First-principles data

compound, symmetry, system, method, calculated band gap Eg [eV]
PdCo2NiGe2, P3m1, "(11-20) surface, 4.0 Å film", HSE06 hybrid DFT, 0.00